Calculated properties

Within r2SCAN meta-GGA, monoclinic Sr₃PbCu₂O₆ (space group C2) is found to have a mean distance from Sr to its 7 nearest neighbours of 2.598 Å and a mean distance from Pb to its 7 nearest neighbours of 2.616 Å.

BaSr3Cu4O8 (space group Cm) was studied in DFT (PBEsol), where its mean distance from Sr to its 7 nearest neighbours equals 2.629 Å and its mean distance from Ba to its 7 nearest neighbours equals 2.670 Å.

triclinic Ba₇SrGe₄As₈ (space group P1) was studied in r2SCAN meta-GGA, where its mean distance from Sr to its 7 nearest neighbours equals 3.343 Å.